rhombohedral Ca2FeWO6 [R3], Nb incorporated on the W sublattice, 1 in 4 / SOGGA / density of states within about 0.4 eV of the Fermi level 0.278 states/eV per atom / spin polarisation near the Fermi level -99.50 % / net spin moment of the cell 17 μB / largest spin moment on one atom 3.704 μB
hexagonal Co5Si3 [P6_3/mcm], neutral vacant Co site (15-fold site), 32-atom cell / HSE06 hybrid DFT / density of states within about 0.4 eV of the Fermi level 0.157 states/eV per atom / spin polarisation near the Fermi level 21.33 % / net spin moment of the cell 21.02 μB / largest spin moment on one atom 1.421 μB
B2 RuAl [Pm-3m], Pd substituting for Al, 1 in 16 / AM05 / density of states within about 0.4 eV of the Fermi level 0.809 states/eV per atom
tetragonal CaLaSe2 [P4/mmm], neutral Ca-on-La antisite defect, 32-atom cell / DFT-LDA / density of states within about 0.4 eV of the Fermi level 0.265 states/eV per atom
monoclinic Si5C [Cm] / r2SCAN meta-GGA / density of states within about 0.4 eV of the Fermi level 0.046 states/eV per atom
monoclinic Ca3Pt7Cu2 [C2/m], neutral Cu-on-Pt antisite defect (6-fold site), 36-atom cell / r2SCAN meta-GGA / density of states within about 0.4 eV of the Fermi level 0.487 states/eV per atom
trigonal TaNbC [P3m1], Sc incorporated on the Nb sublattice (site 4 of 5), 6.67% Sc / DFT (PBEsol) / density of states within about 0.4 eV of the Fermi level 0.444 states/eV per atom
monoclinic Cu2HgSnSTe3 [Cm] / DFT (PBEsol) / density of states within about 0.4 eV of the Fermi level 0.157 states/eV per atom
monoclinic MnAu3Al2 [C2/m] / r2SCAN meta-GGA (remark: not the ground state) / density of states within about 0.4 eV of the Fermi level 0.311 states/eV per atom / spin polarisation near the Fermi level -24.49 % / largest spin moment on one atom 4.038 μB
rhombohedral ZrTi3NbN5 [R3m] / r2SCAN+D3(BJ)-ATM / density of states within about 0.4 eV of the Fermi level 0.404 states/eV per atom
rhombohedral IrNiGe2Si2 [R-3m] / DFT-LDA / density of states within about 0.4 eV of the Fermi level 0.325 states/eV per atom
CuAl2-type iron digermanide, Hf incorporated on the Fe sublattice, 1 in 8 / SCAN+rVV10 / density of states within about 0.4 eV of the Fermi level 0.397 states/eV per atom / spin polarisation near the Fermi level -9.40 % / largest spin moment on one atom 2.255 μB
tetragonal Ca2Pt3AgGe4 [P-4m2], neutral vacant Ca site, 30-atom cell / DFT-LDA / density of states within about 0.4 eV of the Fermi level 0.462 states/eV per atom
cubic Cr23C6 [Fm-3m], Mn incorporated on the Cr sublattice (3-fold site), 1 in 23 / DFT-LDA / density of states within about 0.4 eV of the Fermi level 0.898 states/eV per atom
tetragonal TiTaV2Ge2 [P4mm], Sc incorporated on the Ta sublattice, 1 in 4 / HSE06 hybrid DFT / density of states within about 0.4 eV of the Fermi level 0.333 states/eV per atom
tetragonal IrRh3 [I4/mmm], Au incorporated on the Rh sublattice (site 1 of 2), 1 in 24 / vdW-DF-cx / density of states within about 0.4 eV of the Fermi level 1.220 states/eV per atom
orthorhombic NbMo3 [Immm] / optB88-vdW / density of states within about 0.4 eV of the Fermi level 0.548 states/eV per atom
tetragonal TiAuAl2 [P4/mmm], neutral vacant Au site, 32-atom cell / v2-sregTM / density of states within about 0.4 eV of the Fermi level 0.541 states/eV per atom
orthorhombic La2Ag4ZnAl3 [C222] / r2SCAN meta-GGA / density of states within about 0.4 eV of the Fermi level 0.631 states/eV per atom
tetragonal Y2Co4GaGe3 [P-4m2], Si incorporated on the Ga sublattice, 1 in 4 / HSE06 hybrid DFT / density of states within about 0.4 eV of the Fermi level 0.480 states/eV per atom
orthorhombic Ta2Nb2W5 [Immm] / r2SCAN+D3(BJ)-ATM / density of states within about 0.4 eV of the Fermi level 0.634 states/eV per atom / energy of mixing from Nb4W5 and Ta4W5 in the I4/mmm structure 0.853 meV/atom
orthorhombic Sc6Ru5Ge [Immm], neutral Ge-on-Ru antisite defect (site 3 of 3), 24-atom cell / HSE06 hybrid DFT / density of states within about 0.4 eV of the Fermi level 0.292 states/eV per atom
tetragonal SrMg6Ag2 [P4/mmm] / LAK / density of states within about 0.4 eV of the Fermi level 0.393 states/eV per atom
trigonal Nb2W4C3N3 [P3m1], Ta incorporated on the Nb sublattice (next to 6 C), 25% Ta / TPSS / density of states within about 0.4 eV of the Fermi level 0.266 states/eV per atom